First-principles data

[LDA] CoIrAg in I4mm, constrained to the CoNiAg lattice: mean density of states in a window of roughly ±0.2 eV centred on EF = 1.203 states/eV per atom, ⟨vF⟩ = 2.652 10⁵ m/s, spin polarization near the Fermi level = 10.88 %, largest local magnetic moment (spin contribution) = 0.447 Bohr magnetons
[r²SCAN] Pt3Al in P-6m2: mean density of states in a window of roughly ±0.2 eV centred on EF = 0.431 states/eV per atom, direction-averaged Drude plasma frequency = 6.537 eV, ħω_p,ab = 7.190 eV, c-axis Drude plasma frequency = 4.981 eV, orientation-averaged ρλ product = 8.880 10⁻¹⁶ Ω m², ρλ figure of merit for basal-plane transport = 7.092 10⁻¹⁶ Ω m²
[HSE06] MgYPd2 in P4/mmm: mean density of states in a window of roughly ±0.2 eV centred on EF = 0.374 states/eV per atom, ⟨vF⟩ = 7.325 10⁵ m/s, G_VRH = 34.51 GPa, isotropic Young's modulus in the Voigt–Reuss–Hill (VRH) scheme = 91.85 GPa, C11 = 126.1 GPa, C12 = 66.69 GPa
[AM05] La2LiZnSi2 in P-6m2, on the lattice of La2CuZnSi2: mean density of states in a window of roughly ±0.2 eV centred on EF = 0.762 states/eV per atom
[BEEF-vdW] Sn6SiC in P3m1, +1.5% biaxial strain in the (0001) plane, other dimensions held: mean density of states in a window of roughly ±0.2 eV centred on EF = 0.304 states/eV per atom, E(ε) − E(0) = 3.489 meV/atom, mean biaxial stress (tension positive) = 1.315 GPa
[LDA] InAg3 in Pmmm: mean density of states in a window of roughly ±0.2 eV centred on EF = 0.308 states/eV per atom, ⟨vF⟩ = 11.08 10⁵ m/s
[r2SCAN+SOC] SrPtGe3 in I4mm, +1.2% [001] uniaxial strain: mean density of states in a window of roughly ±0.2 eV centred on EF = 0.301 states/eV per atom, E(ε) − E(0) = 0.840 meV/atom, uniaxial stress σ (positive in tension) = 1.099 GPa
[PBEsol] InB3As2Sb2 in P-4m2, constrained to the InB3P2Sb2 lattice: mean density of states in a window of roughly ±0.2 eV centred on EF = 0.065 states/eV per atom
[PBEsol] Y2SnSe in R-3m: mean density of states in a window of roughly ±0.2 eV centred on EF = 0.404 states/eV per atom, ⟨vF⟩ = 4.119 10⁵ m/s, G_VRH = 26.42 GPa, isotropic Young's modulus in the Voigt–Reuss–Hill (VRH) scheme = 69.98 GPa, C11 = 88.37 GPa, C12 = 49.76 GPa
[PBEsol+SOC] Pt7Cu in Fm-3m (remark: doubtful): mean density of states in a window of roughly ±0.2 eV centred on EF = 1.206 states/eV per atom
[PBEsol+D3] Ag2HgPbS2Se2 in Fmm2: mean density of states in a window of roughly ±0.2 eV centred on EF = 0.210 states/eV per atom
[r2SCAN+SOC] Ta3Pt4Cu in Pmmm: mean density of states in a window of roughly ±0.2 eV centred on EF = 0.555 states/eV per atom
[TPSS] YNiSiN in P4/nmm: mean density of states in a window of roughly ±0.2 eV centred on EF = 0.378 states/eV per atom
[optB86b-vdW] Ti2WAl3 in Cmmm (remark: doubtful: the average over energy may be far from the value at the Fermi level itself, and can even change the other way): mean density of states in a window of roughly ±0.2 eV centred on EF = 0.665 states/eV per atom
[PBEsol] Ta2CrIr in P4/mmm: mean density of states in a window of roughly ±0.2 eV centred on EF = 0.688 states/eV per atom, ⟨vF⟩ = 3.878 10⁵ m/s
[rMS-RPBEl] FeNi2Te4 in C2/m: mean density of states in a window of roughly ±0.2 eV centred on EF = 0.696 states/eV per atom